compound  space group  case  method  remark  result
slab model of the orthorhombic Pca21 ZrO2 (111) surface (free-standing, 6 cation layers)  -  polar axis c, with 1 × (OH⁻ added on the positive face and H⁺ added on the negative face), doped with 1 Sr for Zr and 1 O vacancy per 46 Å² cell, dopants in the outermost cation layer at the polarization's negative face  r2SCAN+rVV10  not checked against measurements; includes a lasting rearrangement of the host  solution energy (taking up rock-salt SrO and giving off monoclinic ZrO2) -1.302 eV per Sr
amorphous InGaZnO4 (cooled at 3 K/ps)  -  Ga atom (bonded to 4 O; 3.88 Å from the defect) at an O vacancy with one H 2.3 Å away (charge -1; as H on metal; the missing O was bonded to 2 In and 1 Ga; the metals nearest to the vacant site are Ga at 1.4 Å, In at 1.8 Å, In at 2.2 Å, Ga at 3.3 Å and Zn at 3.5 Å)  LAK on r2SCAN geometries  such values missed their lab check; a learned potential made the glass; metals trap two of the electrons, and in HSE06 such forms are almost never as stable as charge +1  quadrupole coupling C_Q of ⁷¹Ga -13.6 MHz
HfZrO4  Pc  W on Hf's site, polar orthorhombic phase, Hf and Zr in alternate (001) planes, charge -2, spin 1, about C1 symmetry  PBEsol on HSE06 geometries  this charge is never the stable one  net spin on all the Hf atoms 0.08 electrons; net spin on all the O atoms 0.47 electrons; net spin on all the W atoms 1.39 electrons; net spin on all the Zr atoms 0.06 electrons
α-cristobalite SiO2(101) with 4.9 single silanols per nm²  -  reaction O-Cu(dmap)* + HCOOH → O-Cu(O2CH)* + Hdmap (co-reactant's ligand exchange; following O-H* + Cu(dmap)2 → O-Cu(dmap)* + Hdmap; the grafted Cu is bonded to one O and one OH of the surface; dmap = 1-dimethylamino-2-propoxo), 1.63 nm² cell  ωB97M-V//r2SCAN+rVV10  r2SCAN+rVV10 missed its lab check on barriers; a barrierless path may exist; the reference surface relaxed to a lower form  activation barrier (from the adsorbed state) 0.10 eV; transition-state energy (relative to the separated reactants) -0.73 eV
tetragonal MoSi2  I4/mmm  interstitial Si, in an open site, not as a dumbbell, lowest such form found  r2SCAN  -  relaxation volume (300-site supercell) 18.8 Å³
a-In–Ga–Zn–O with cation ratio In:Ga:Zn = 3:2:1  -  Ga atom (bonded to 4 O at 1.84 to 1.94 Å), defect-free, quenched sample 3  r2SCAN with semicore states  such values missed their lab check; a learned potential made the glass  quadrupole coupling C_Q of ⁷¹Ga 14.5 MHz
C on O's site with added H near the interface of amorphous HfO2 on amorphous InGa3Zn2O8  -  1.9 Å into the amorphous InGa3Zn2O8 from interface 1  HISS  one site in one model; one charge is only metastable; the passivant doesn't stay bonded at the defect; includes a wider rearrangement of the stack; a lower state of another sort isn't counted; its depth differs with its charge; the same calculation in HSE06 missed its lab check  transition level above valence band of amorphous InGa3Zn2O8 (+3/+2) 5.34 eV
homogeneous gas reaction in which SiCl(CH3)3 and GeH4 swap ligands to yield SiHCl(CH3)2 and GeH3CH3  -  -  transition-state theory with Eckart tunneling on PBE0-D3(BJ)//ωB97X-D3(BJ)  not checked against measurements  log10 of the rate constant in cm³ molecule⁻¹ s⁻¹ (100 °C, high-pressure limit) -56.3; log10 of the rate constant in cm³ molecule⁻¹ s⁻¹ (200 °C, high-pressure limit) -47.3; log10 of the rate constant in cm³ molecule⁻¹ s⁻¹ (300 °C, high-pressure limit) -41.4; log10 of the rate constant in cm³ molecule⁻¹ s⁻¹ (400 °C, high-pressure limit) -37.3
α-Al2O3  R-3c  Ge incorporated on the Al sublattice paired with Y incorporated on the Al sublattice, charge 0, spin 1/2, about C3 symmetry, nucleus: Y with 6 O at 2.07 to 2.27 Å, part of the defect, 2.98 Å from the atom with the most spin  HSE06  this charge is never the stable one  net spin on the atom (in its Voronoi cell) -0.001 electrons; net p spin on the atom (in its PAW sphere) -0.001 electrons; net d spin on the atom (in its PAW sphere) -0.002 electrons
Ti2AlN  P63/mmc  Re migration by the vacancy mechanism, on Al's site, paired with a vacancy of Al  RPBE on r2SCAN geometries  the same calculation in r2SCAN missed its lab check; diffusion in real samples may be far faster  activation energy of diffusion with equilibrium vacancies (against bulk Al) 3.96 eV
amorphous indium zinc oxide with an atomic In:Zn ratio of 2:1  -  O atom (bonded to 1 In and 2 Zn; to 2 In and 2 Zn without the defect; 2.64 Å from the defect) at an O vacancy holding one H (charge +1; as H on metal; the missing O was bonded to 3 In and 1 Zn; nearest metals In at 2.1 Å, Zn at 2.4 Å, In at 2.6 Å, In at 2.7 Å and In at 3.0 Å)  LAK on r2SCAN geometries  such values missed their lab check; a learned potential made the glass; includes a lasting rearrangement of the glass  quadrupole coupling C_Q of ¹⁷O 3.20 MHz
GaN(0001), with three F for every four top Ga atoms  -  ligand transfer F* + TiCl4 → Cl* + TiFCl3, which hands Cl to a top Ga atom (originally bonded to 3 N and 3 F), 1.40 nm² cell  ωB97M-V//r2SCAN+rVV10  r2SCAN+rVV10 missed its lab check on barriers; a higher saddle may lie on the way; a lower path may exist; a more strongly bound state lies off this path; other bonds change too; the polar slab has an unscreened field; the saddle may be that of another motion  overall barrier (largest rise from any state to a later one, desorption included) 1.96 eV
bare Cu(111)  -  surface Cu atom (bonded to 9 Cu, and to W of the adsorbate; 0.1 Å below the adsorbate-free surface's top heavy atom) beside the adsorbed product of the step WCl4* → WCl3* + Cl* (earlier: WCl5 dissociates at its bond to Cl), coverage 1.14 per nm²  r2SCAN on r2SCAN+rVV10 geometries  the product may have lower forms  Bader charge of Cu (ground state) -0.15 e; Bader charge of Cu (with the core hole, counting its charge) 0.36 e
ferroelectric LiNbO3  -  interstitial Fe atom  r2SCAN  a lower state may be missing; the guest may have taken a host atom's site  local moment on the Fe atom (charge +2, in its PAW sphere) 3.68 μB; local moment on the Fe atom (charge +1, in its PAW sphere) 3.45 μB
additional O atom in a-Ti42Si8N50  -  in one cell, at the most stable site, with nearby atoms Si 1.67, Ti 2.08, Ti 2.23 Å away  r2SCAN  a most stable site has a host atom moved to another place, and a lower one may have been missed; a learned potential made the glass  vibrational frequency of O in the fixed host (lowest of three modes) 261 cm⁻¹; vibrational frequency of O in the fixed host (middle of three modes) 394 cm⁻¹; vibrational frequency of O in the fixed host (highest of three modes) 676 cm⁻¹
amorphous gallium zinc oxide with an atomic Ga:Zn ratio of 1:5  -  Zn atom (bonded to 4 O at 1.87 to 2.09 Å), defect-free, quenched sample 7  r2SCAN with semicore states  such values missed their lab check; a learned potential made the glass  quadrupole coupling C_Q of ⁶⁷Zn -25.9 MHz
wurtzite AlN  -  Ti incorporated on the Al sublattice, charge -1, spin 1, about C3v symmetry, nucleus: Al with 4 N at 1.83 to 1.90 Å, 3.15 Å from the atom with the most spin, mean of 6 alike  DD-PBE0 on HSE06 geometries  -  quadrupole coupling eQVzz/h of ²⁷Al -4.28 MHz; net spin on the atom (in its Voronoi cell) 0.009 electrons
cubic Mo  Im-3m  cleavage along a (100) plane doped with P at Mo sites, 2.52 P per nm² or 1 per 4 primitive cells of the plane, neutral cell, cut between atomic planes 1.58 Å apart  RPBE on rescaled r2SCAN geometries  not checked against measurements; may be of another magnetic state  change in the rigid work of separation per P atom (from the pure crystal's) -2.09 eV; peak traction (in rigid separation, estimated at r2SCAN's peak opening) 34.3 GPa; relative change in the peak traction (from the pure crystal's, estimated at r2SCAN's peak opening) -7.8 %
aniline adsorbed on amorphous Si3N4 with 4.3 F and 4.3 NH per nm²  -  coverage 0.86 per nm², intact  r2SCAN+rVV10  not checked against measurements; one small patch, and a learned potential made the glass; the surface is metastable, as it has a lower form  adsorption energy (negative if bound) -0.91 eV
Rh interstitial in a-Sc2O3  -  mean over cells' lowest sites  DD-PBE0 on r2SCAN geometries  not checked against measurements; a learned potential made the glass  transition level above valence band (+3/+2) 2.45 eV; transition level above valence band (+2/+1) 2.93 eV; transition level above valence band (+1/0) 3.84 eV; transition level above valence band (0/-1) 3.93 eV
InP (F-43m) with Ca on 1.56% of the In sites (3.1×10²⁰ cm⁻³)  -  periodic array of neutral dopants, at the undoped r2SCAN+rVV10 lattice  r2SCAN  not checked against measurements  mean linear lattice strain if the cell were freed 0.128 %; linear lattice strain per dopant density 4.16 Å³; theoretical change in the band gap from the dopants' lattice strain alone -0.022 eV
a-In–Ga–Zn–O with cation ratio In:Ga:Zn = 2:1:3  -  O atom (of a hydroxyl; neighbours Zn at 1.93 Å (which has 5 O), In at 2.10 Å (6 O); H at 0.973 Å; 0.97 Å from the defect) at interstitial H (charge +1; as a hydroxyl; nearest metals Zn at 2.6 Å, Ga at 2.8 Å, In at 2.8 Å, In at 2.8 Å and Ga at 2.9 Å)  LAK with a full core hole on r2SCAN geometries  such values missed their lab check; a learned potential made the glass; includes a lasting rearrangement of the glass  shift of the onset of the O K-edge absorption (relative to the same atom without the defect) 1.15 eV; shift of the centroid of the O K-edge absorption (relative to the same atom without the defect) 0.93 eV
reaction Si3H8* → SiH3SiH2SiH2* + H* on Si-terminated MnP-type RhSi(011) (axes b < a < c) precovered with 4.4 PF3 per nm²  -  1.58 nm² cell  harmonic transition-state theory on r2SCAN+rVV10//rev-vdW-DF2  the same calculation in rev-vdW-DF2 missed its lab check on clean surfaces' barriers; the saddle has no imaginary mode on a rigid slab; any barrier to entering the layer is left out  log10 of the reaction probability per collision from the gas (300 °C, if the layer doesn't block it) -1.9
amorphous indium gallium oxide with an atomic In:Ga ratio of 2:1  -  In atom (neighbours O at 2.08, 2.12, 2.17, 2.20, 2.21 and 2.62 Å; nearest metal Ga at 3.13 Å; 2.52 Å from the defect) at an O vacancy (charge +2; the missing O was bonded to 3 In and 1 Ga; nearest metals In at 2.4 Å, Ga at 2.5 Å, In at 2.5 Å, In at 2.6 Å and Ga at 3.3 Å)  HSE06 ΔSCF on r2SCAN geometries  not checked against measurements; a learned potential made the glass; includes a lasting rearrangement of the glass; without the cell's charged background, about 0.2 eV higher per unit of positive charge  core-level In 3d binding-energy shift (relative to its element's mean in the defect-free film) 0.06 eV